We ran ωB97X-D3(BJ) on the gas-phase redistribution reaction BH(CH₃)₂ + BH₃ → 2 BH₂CH₃ and found that its product B-H bond length (bond formed by the reaction) is 1.20 Å, its Mayer bond order (MBO) of the newly formed B–H bond in the product is 0.98, its product B-C bond length (bond formed by the reaction) is 1.56 Å, its Mayer bond order (MBO) of the newly formed B–C bond in the product is 1.16 and its Hirshfeld atomic charge q(B) in the product is 0.18 e.